## intermetallic Ru2Al3 in I4/mmm, free-standing 1.86 nm thick (101) film, [1-1-1] transport at 300 K, 31-atomic-layer slab with two Al-terminated surfaces, each cleaved 0.58 Å above the underlying Al layer
PBEsol + non-self-consistent spin-orbit coupling on rescaled r2SCAN geometries results
remark: not checked against measurements
ballistic electrical conductance per unit transverse length: 6.12 G₀/nm
Sharvin conductance per unit cross section GSh/A: 0.254 ×10¹⁵ S/m²
ratio of ballistic conductance per cross-sectional area to that of the bulk: 0.801
fraction of bulk conductivity at the same constant scattering time: 0.525

## hydroxylated m-ZrO2(-111) slab with 4.5 bridge-bonded OH per nm² of surface, C atom (bonded to 3 H and In, and to Zr of the surface) of intact adsorbed InMe3, coverage 0.75 × 10¹⁴ cm⁻²
r2SCAN+rVV10 results
remark: a bond of the surface opens
shortest C–H bond length: 1.09 Å
largest bond length d(C–H): 1.10 Å
r(C-In): 2.26 Å
C–Zr(surf) bond length: 2.79 Å
height above the topmost non-hydrogen atom of the adsorbate-free surface: 1.5 Å

## reaction Ru(C6H6)* → Ru(cyclo[CCHCHCHCHCH])* + H* on Ru/Si-terminated CsCl-type RuSi(110) precovered with 14.4 Si per nm², surface cell area 0.97 nm²
optB88-vdW//rev-vdW-DF2 results
remark: this method puts whole depositions too far uphill; the surface itself rearranges
ΔE of reaction with adsorbates at infinite separation: 0.42 eV

## gas-phase formation of Pt(CH2CHCH2)(CH3S) and CH3CHCH2 from Pt(CH2CHCH2)2 and CH3SH by protonolysis
CCSD(T)//ωB97X-D3(BJ) results
remark: the same calculation in ωB97M-V missed its lab check on transition metals' reaction enthalpies
H(products) − H(reactants) at 298 K: -8.1 kJ/mol

## β-gallia, Si-on-O substitution, three-coordinate oxygen site bonded to two tetrahedral gallium atoms, charge-neutral, silicon displaced from the site on relaxation, 1 × 10²⁰ defects per cm³, orientationally averaged
HSE06 (partly with r2SCAN force constants) + T-matrix and Boltzmann transport results
remark: the same calculation in r2SCAN missed its lab check
200 K lattice thermal conductivity: 19.5 W/(m K)
400 K lattice thermal conductivity: 9.85 W/(m K)
600 K lattice thermal conductivity: 6.77 W/(m K)

## SiO2(101) surface (α-cristobalite) bearing 4.9 OH/nm² as single silanols, reaction O-WF5* + N2H4 → O-WF4(NHNH2)* + HF (co-reactant's ligand exchange; following O-H* + WF6 → O-WF5* + HF; the grafted W is bonded to one O of the surface), 1.63 nm² surface cell
transition-state theory on r2SCAN+rVV10 results
remark: this method missed its lab check on barriers; a higher saddle may lie on the way; a lower path may exist; the products lie above the transition state
log10 of the rate constant in s⁻¹ from the adsorbed state at 400 °C: 2.6

## amorphous In2O3, O atom (bonded to 3 In; 2.98 Å from the defect) at an O vacancy with one H 3.8 Å away (charge -1; as H on metal; the missing O was bonded to 3 In; the metals nearest to the vacant site are In at 1.8 Å, In at 1.9 Å, In at 2.2 Å, In at 3.5 Å and In at 3.5 Å)
r²SCAN results
remark: such values missed their lab check; a learned potential made the glass; it may ionize in a larger cell; metals trap two of the electrons, and in HSE06 such forms are almost never as stable as charge +1
nuclear quadrupole coupling constant C_Q of ¹⁷O: 5.38 MHz
asymmetry parameter of the nuclear quadrupole interaction: 0.22

## hydroxylated monoclinic HfO2(-111), with 2.3 terminal OH and 2.3 bridging OH per nm², reaction O-H* + Cu(hfac)(vtms) → O-Cu(vtms)* + Hhfac (first ligand exchange; vtms = vinyltrimethylsilane), 1.31 nm² cell
r2SCAN+rVV10 results
remark: this method missed its lab check on barriers; a higher saddle may lie on the way; a lower path may exist; other bonds change too; the path ends above the lowest product, and the step's own rise may be far lower
overall activation energy, largest rise from any state to a later one, with desorption included: 2.90 eV

## gas-phase dissociative ionization e⁻ + La(NMe2)2(OH) → La(NMe2)2 + OH⁺ + 2 e⁻
B2GP-PLYP-D3(BJ)//ωB97X-D3(BJ) results
remark: not checked against measurements
reaction threshold energy from thermochemistry at 0 K: 18.07 eV

## second transition state in the aqueous cleavage of the Hf-O bond of Hf(OH)3-OY(OH)2(H2O) (a cluster model of doped or mixed HfO2) by HF, 3 further explicit waters, etchant at 1 mol/L, a path on which the metal first binds the new group; at this point: Hf-O breaks and H transfer
B3LYP-D4/C-PCM results
distance between the central Hf and the leaving O: 2.493 Å
magnitude of the imaginary wavenumber: 1024 cm^-1

## bare Ta(110) substrate, ordered monolayer of the alkyne C10H18 (R-C≡CH → RCC* + ½ H2, R = octyl)
optB88-vdW on rev-vdW-DF2 geometries results
remark: not checked against measurements; a small difference, which magnifies errors
ΔE_rxn per additional molecule for a coverage change from 3.72 to 4.35 nm⁻² (exothermic if negative): -4.6 eV
ΔE_rxn per additional molecule for a coverage change from 4.35 to 5.21 nm⁻² (exothermic if negative): -3.4 eV

## Ta-doped InGaZnO4 (R3m, 4% of Ga sites, 4.9×10²⁰ cm⁻³), crystal with separate Ga and Zn layers, neutral dopants in a periodic supercell, undoped r2SCAN lattice parameters, without SOC
LAK on r2SCAN geometries results
remark: not checked against measurements
doping-induced valence band edge shift (aligned at the host cores): -0.010 eV
unfolded spectral weight of the valence band maximum: 91 %
fraction of the valence band edge state on tantalum: 0.0 %
host-core-aligned shift of the conduction band minimum (CBM) with doping: -0.010 eV
remaining spectral weight at the bottom of the conduction band: 99 %
percentage contribution of tantalum to the conduction band minimum (CBM): 0.5 %

## the transition state for diffusion of H into the Al-terminated NiAl(100) surface, the most weakly bound atom of an adsorbed layer of 10.6 H atoms/nm² (7 per cell), with the others left on the surface, between its most stable site up to 2.15 Å deep and that 2.15 to 4.3 Å deep
rev-vdW-DF2 results
maximal host-lattice displacement u_max produced jointly by all H atoms in the cell: 0.20 Å
lattice distortion energy of the host per cell, induced by all H atoms together: 0.67 eV

## amorphous In-Ga mixed oxide with a molar In-to-Ga ratio of 1:2, O atom (neighbours Ga at 1.84 Å (which has 4 O), Ga at 1.90 Å (4 O), In at 2.11 Å (5 O); 2.45 Å from the defect) at an O vacancy (charge +2; the missing O was bonded to 2 In and 2 Ga; nearest metals Ga at 2.3 Å, In at 2.4 Å, Ga at 2.4 Å, In at 2.4 Å and Ga at 3.3 Å)
r2SCAN ΔSCF results
remark: not checked against measurements; a learned potential made the glass; without the cell's charged background, about 0.2 eV higher per unit of positive charge
O 1s chemical shift in binding energy, referenced to the average of all O sites in the defect-free film: 0.31 eV

## bare Mo(110), band of the up-and-down vibration of H bonded to three Mo (mixed with the in-plane vibration of H bonded to three Mo; one mode per cell) at the reacting site after the step N2H4 → NHNH2* + H* (N2H4 dissociates at a bond to H), 1.1 nm² cell
GGA-PBEsol results
remark: not checked against measurements; the product may have lower forms
out-of-plane IR intensity per cell: 0.6 km/mol

## CH3C(O)OOH + GeH2F(SiH3) reaction yielding CH3COOH + GeH2F(OSiH3) in water, un-ionized molecules at 1 M in pure water, without explicit solvation
r2SCAN-D4/SMD//B3LYP-D4 results
remark: checked against only a few measurements
ΔG of reaction (25 °C): -432.0 kJ/mol

## sinoite (disilicon dinitride oxide), Ni-on-Si substitution, charge 0, spin 2, about C1 symmetry, nucleus: N with 2 Si at 1.69 Å and 1 Ni at 1.85 Å, 1.85 Å from the atom with the most spin
HSE results
smallest-magnitude principal value of the ¹⁴N hyperfine tensor: 6.38 MHz
intermediate-magnitude principal value of the ¹⁴N hyperfine tensor: 10.6 MHz
principal ¹⁴N hyperfine coupling constant of largest magnitude: 13.4 MHz
core-polarization contribution to the ¹⁴N isotropic hyperfine coupling constant: -3.35 MHz

## Si(100)-(2×1)-H phase with all dimers doubly occupied as H–Si–Si–H, band of the Mo-N stretch of N bonded to two C and Mo (mixed with the skeletal bend at Mo bonded to three N and Si; symmetric N-C stretch of CH3 bonded to N; one mode per cell) at the reacting site after the step Si-H* + Mo(NtBu)2(NMe2)2 → Si-Mo(NtBu)2(NMe2)* + HNMe2, cell area 1.2 nm²
r2SCAN+rVV10 results
remark: the product may have lower forms
band position (harmonic approximation): 588 cm^-1
harmonic wavenumber after deuteration (H → D): 541 cm^-1

## IGZO (ZnInGaO4) in R3m, Sb-on-In substitution, modeled as ordered, q = +2 defects at 1E20/cm³, no phonon scattering by electrons or holes
r2SCAN + T-matrix and Boltzmann transport results
remark: this method missed its lab check on dopants that give free carriers; the defect's scattering is probably a little low; the real, disordered material conducts heat much less well
average rate of phonon scattering by defects at 0.5 THz from bond-stiffness changes alone: 0.014 ns⁻¹
average rate of phonon scattering by defects at 1 THz from bond-stiffness changes alone: 0.20 ns⁻¹
average rate of phonon scattering by defects at 1.5 THz from bond-stiffness changes alone: 0.95 ns⁻¹
average rate of phonon scattering by defects at 2 THz from bond-stiffness changes alone: 3.0 ns⁻¹

## layered hexagonal (held flat) AlN with Y on 8.33% of the cation sites, clamped to the wurtzite phase's (0001) plane at -1% biaxial strain, one quasi-random Al44Y4N48 cell
HSE06 on r2SCAN+rVV10 geometries results
remark: not checked against measurements
E_VBM − E_VBM(wurtzite film), aligned at the anions: 1.21 eV
anion-aligned CBM shift from the wurtzite film: 0.04 eV

## amorphous In-Ga-Zn oxide (In:Ga:Zn = 1:1:2), O atom (bonded to 1 Ga and 2 Zn; 3.76 Å from the defect) at an O vacancy holding one H (charge -1; as H on metal; the missing O was bonded to 1 In, 1 Ga and 1 Zn; nearest metals Ga at 1.7 Å, In at 2.2 Å, Zn at 2.4 Å, Zn at 3.1 Å and Zn at 3.2 Å)
r²SCAN results
remark: such values missed their lab check; a learned potential made the glass; it may ionize in a larger cell; metals trap two of the electrons, and in HSE06 such forms are almost never as stable as charge +1
nuclear quadrupole coupling constant C_Q of ¹⁷O: 4.19 MHz
asymmetry parameter of the nuclear quadrupole interaction: 0.38

## cubic ZnS (F-43m) doped with Cl on 6.25% of the S sites (1.6×10²¹ cm⁻³), non-SOC calculation, ordered array of neutral impurities, host at its undoped r2SCAN lattice constants
r²SCAN results
remark: the same calculation in HSE06 missed its lab check
computed host band gap change from the same number of free electrons alone (jellium countercharge, no dopant atoms): -0.031 eV

## SiO2/strained-Si0.75Ge0.25(001) (in-plane lattice constant of Si), O atom (bonded to 2 Si at 1.65 Å with an angle of 125°; 2.5 Å from the defect's centre; 1.4 Å into the Si0.75Ge0.25 from the interface) at interstitial H (charge 0; spin moment 1 μB; 0.6 Å into the amorphous SiO2 from the interface) in a stack
PBEsol ΔSCF on HSE06 geometries results
remark: atoms' shifts narrowly missed their lab check; one small model of the interface; the alloy is an ordered stand-in; includes a wider rearrangement of the stack
O 1s initial-state shift referenced to the same atom without the defect: 0.42 eV
final-state component of the O 1s CLS vs. the same atom in the defect-free cell: -0.13 eV

## atomic N adsorbed on GaAs(100)-(2×2), ending in As dimers with one H each, coverage of 0.78 × 10¹⁴ cm⁻²
r2SCAN+rVV10 results
remark: at best metastable, as a reacted form is lower in r2SCAN+rVV10; a bond of the surface opens
Q_Bader(adsorbate), net: -1.51 e
ΔE_vac on adsorption: -0.05 eV
absolute value of the Hirshfeld magnetic moment on the adsorbate: 0.06 μB

## rutile titania in P4_2/mnm, Pt-on-Ti substitution, charge +2, spin 1, about C1 symmetry, nucleus: Pt with 6 O at 1.91 to 1.97 Å, part of the defect, 1.91 Å from the atom with the most spin
PBEsol on HSE06 geometries results
Voronoi atomic spin population ρ: 0.507 electrons

## adsorbate-free Rh(111), band of the symmetric Rh-O stretch of O bonded to C and three Rh (mixed with the motion of the slab's own bonds; skeletal bend at Rh bonded to O and 9 Rh; one mode per cell) at the reacting site before the step OMe* → O* + CH3* (earlier: OMe is adsorbed alone), cell area 1.0 nm²
GGA-PBEsol results
bond length averaged over the stretching bonds: 2.117 Å

## wurtzite AlN in P63mc, C on N's site next to Ge on Al's site, charge +1, spin 1/2, about Cs symmetry, nucleus: N with 4 Al at 1.88 to 1.93 Å, 3.09 Å from the atom with the most spin
DD-PBE0 on HSE06 geometries results
a_iso(¹⁴N): 6.04 MHz
¹⁴N dipolar HFCC A_dip (A∥ = A_iso + 2A_dip): 3.38 MHz
¹⁴N nuclear quadrupole coupling constant: 0.48 MHz
Voronoi atomic spin population ρ: 0.061 electrons

## Ge DB with Ge_2O backbonding near the SiO2/Ge(001) interface, 0.6 Å into the Ge from interface 1, total charge 0, reaction: Ge• + HF → Ge-F + H
HISS results
remark: one path at one site in one model; not checked against measurements
asymptotic reaction energy (separated reactants to separated products): 0.93 eV

## rhombohedral YOF in R-3m, Er on Y's site
r²SCAN results
shortest Er–O bond length, q = -1: 2.23 Å
off-center displacement of Er (charge state -1): 0.07 Å
shortest Er–O bond length, q = -2: 2.22 Å
off-center displacement of Er (charge state -2): 0.13 Å

## gaseous SiOF2, name: difluorooxosilicon
G0W0@ωB97X-D3(BJ)//ωB97X-D3(BJ) results
IE of occupied level 1, numbered from the top with degenerate levels merged: 12.3 eV
IE of occupied level 2, numbered from the top with degenerate levels merged: 12.6 eV
IE of occupied level 3, numbered from the top with degenerate levels merged: 14.1 eV
IE of occupied level 4, numbered from the top with degenerate levels merged: 17.1 eV
IE of occupied level 5, numbered from the top with degenerate levels merged: 17.6 eV
IE of occupied level 6, numbered from the top with degenerate levels merged: 18.4 eV

## solid C12H37B2N5Si2 (SMILES CN(C)B(N[Si](C)(C)C)N(B(N(C)C)N(C)C)[Si](C)(C)C), P21/c phase, molecular solid, 4 formula units in each primitive cell
rev-vdW-DF2 results
remark: this method missed its lab check on differences between like compounds; melting and decomposition are ignored; this functional's sublimation energies depend on the pseudopotentials
log₁₀[p_vap(25 °C)/Pa]: -2.6
log₁₀[p_vap(75 °C)/Pa]: 0.3
log₁₀[p_vap(125 °C)/Pa]: 2.4
log₁₀[p_vap(175 °C)/Pa]: 4.1
sublimation temperature at 1 Torr vapor pressure: 390 K

## dissociation of adsorbed SiH3CH3 into SiH2CH3* and H* on the Ni/Si-terminated (111) surface of NiSi at a Cp precoverage of 1.9 nm⁻², surface cell area 1.54 nm²
r2SCAN+rVV10//rev-vdW-DF2 results
remark: the same calculation in rev-vdW-DF2 missed its lab check on clean surfaces' barriers
reverse Ea relative to isolated adsorbed products: 1.50 eV